First-principles data

With r2SCAN meta-GGA, we obtain for the neutral Hf vacancy (VHf) in tetragonal HfRhCu₂ [P4/mmm, tetragonal] (hafnium chemical potential at its upper limit) an E_form of 1.3 eV. With r2SCAN meta-GGA, we obtain for TiIn [P4/mmm] a highest magnetic moment on any atom of 1.07 μB, a magnetic polarization J of 0.00 T, a modulus of the electron spin polarization P(EF) of 0.00 % and an energy gain of the FM state over the most stable alternative spin configuration of -17 meV per magnetic atom.